Crystal & Symmetry & Functional & P K-edge XLD [Mb] & BSE depth of the lowest-energy P K-edge XAS peak below the CBM [eV] \\
\hline
Pb2(HF2)(PF6)F2 & P-1, no. 2 & BSE on r2SCAN & 0.514 & -1.2 \\